Calculated properties

r²SCAN ΔSCF run on 2H-MoS2 (P63/mmc, No. 194), molybdenum–sulfur divacancy (V(Mo)–V(S)), 2H polytype, at the measured lattice, charge 0, atom: S with 2 Mo at 2.35 to 2.36 Å, 2.5 Å from the defect (remark: such values missed their lab check, which had only other elements) finished: S 2p binding energy shift with respect to the pristine bulk = -1.11 eV, initial-state contribution to the S 2p core-level shift relative to the perfect crystal = -0.79 eV, final-state term of the S 2p CLS (referenced to the defect-free bulk) = -0.32 eV
PBEsol ΔSCF on r²SCAN geometries run on α-quartz SiO2 (P3221), As on Si's site next to S on O's site, charge -1, atom: S with 1 Si at 2.08 Å and 1 As at 2.28 Å, part of the defect (remark: such values missed their lab check, which had only other elements) finished: ΔEB(S 2p) relative to S_O (q = 0) = -1.47 eV
PBEsol ΔSCF on r²SCAN geometries run on 4H-CSi, sulfur incorporated on the carbon sublattice (S(C)), 4H polytype, charge 0, on the C site with 4 Si at 1.88 to 1.90 Å, atom: S with 4 Si at 2.16 to 2.49 Å, part of the defect (remark: such values missed their lab check, which had only other elements) finished: ΔEB(S 2p) relative to S_C (q = +2) = -1.37 eV
PBEsol ΔSCF on r²SCAN geometries run on OZn, nitrogen-sulfur pair (N(O)–S(O)), charge -1, atom: S with 4 Zn at 2.22 to 2.27 Å, part of the defect (remark: such values missed their lab check, which had only other elements) finished: ΔEB(S 2p) relative to S_O (q = 0) = -0.45 eV
r²SCAN ΔSCF run on β-Ga2O3 (C2/m), S on O's site next to interstitial O, charge 0, on the O site with 3 Ga at 1.84 to 1.94 Å, atom: S with 1 O at 1.55 Å and 3 Ga at 2.25 to 2.30 Å, part of the defect (remark: such values missed their lab check, which had only other elements) finished: ΔEB(S 2p) relative to S_O (q = 0) = 2.51 eV, S 2p BE shift due to initial-state effects, relative to the S-on-O defect at q = 0 = 2.35 eV, final-state relaxation contribution to the S 2p BE shift (reference: S on the O sublattice at charge 0) = 0.16 eV
PBEsol ΔSCF on r²SCAN geometries run on 2H-S2W, sulfur–tungsten divacancy (V(S)–V(W)), 2H polytype, at the measured lattice, charge 0, atom: S with 2 W at 2.35 to 2.37 Å and 1 S at 3.04 Å, 2.5 Å from the defect (remark: such values missed their lab check, which had only other elements) finished: S 2p binding energy shift with respect to the pristine bulk = -1.14 eV
PBEsol ΔSCF on r²SCAN geometries run on monoclinic HfO2 (P21/c, No. 14), sulfur-hydrogen pair (S(O)–H(i)), charge +1, on the O site with 3 Hf at 2.04 to 2.14 Å, atom: S with 5 Hf at 2.37 to 3.20 Å and 8 O at 2.67 to 3.02 Å, part of the defect (remark: such values missed their lab check, which had only other elements) finished: ΔEB(S 2p) relative to S_O (q = 0) = 0.30 eV
r²SCAN ΔSCF run on diamond cubic Si (Fd-3m), S on Si's site next to interstitial O, charge 0, atom: S with 3 Si at 2.20 to 2.65 Å and 1 O at 2.65 Å, part of the defect (remark: such values missed their lab check, which had only other elements; one k-point can split like atoms by about 0.3 eV; less sure, as charge may have moved towards the hole) finished: ΔEB(S 2p) relative to S_Si (q = 0) = -0.87 eV, final-state relaxation contribution to the S 2p BE shift (reference: S on the Si sublattice at charge 0) = 0.35 eV
r²SCAN ΔSCF on HSE06+D3(BJ) geometries run on amorphous Al2O3 on monolayer MoS2, S atom (bonded to 1 O at 1.53 Å and 3 Mo at 2.37 to 2.39 Å; 1.5 Å from the defect's centre; 1.3 Å into the monolayer MoS2 from the interface) at an O dangling bond (backed by one Al) (charge +1; 0.2 Å into the amorphous Al2O3 from the interface) in a stack (remark: atoms' shifts narrowly missed their lab check; one small model of the interface; atoms move off their sites) finished: S 2p core-level shift (CLS) referenced to the same atom in the defect-free cell = 2.81 eV
r²SCAN ΔSCF run on diamond (C), sulfur on a lattice site (S(C)), charge 0, atom: S with 4 C at 1.71 to 1.74 Å, part of the defect (remark: such values missed their lab check, which had only other elements) finished: ΔEB(S 2p) relative to S_C (q = +2) = -5.10 eV, S 2p BE shift due to initial-state effects, relative to the S-on-C defect at q = +2 = -4.97 eV, final-state relaxation contribution to the S 2p BE shift (reference: S on the C sublattice at charge +2) = -0.13 eV
r²SCAN ΔSCF run on GaN, sulfur-nitrogen pair (S(N)–N(i)), charge 0, atom: S with 1 N at 1.64 Å and 2 Ga at 2.15 to 2.16 Å, part of the defect (remark: such values missed their lab check, which had only other elements) finished: ΔEB(S 2p) relative to S_N (q = +1) = -0.60 eV, S 2p BE shift due to initial-state effects, relative to the S-on-N defect at q = +1 = -0.72 eV, final-state relaxation contribution to the S 2p BE shift (reference: S on the N sublattice at charge +1) = 0.12 eV